Crystal; Theory; Remark; Result
C grain-boundary diffusion in the (112̄2)[11̄00] symmetric tilt GB of HCP Ru; DFT-r2SCAN; this method missed its lab check; "energy barrier for interstitial carbon migration parallel to [11̄00] 1.84 eV; energy barrier for interstitial carbon migration parallel to [112̄3̄] 1.56 eV"
C diffusion along the Σ19 (331)[1-10] symmetric tilt grain boundary in fcc Cu; DFT-r2SCAN; this method missed its lab check; "energy barrier for interstitial carbon migration parallel to [11̄0] 0.39 eV; energy barrier for interstitial carbon migration parallel to [116̄] 1.54 eV"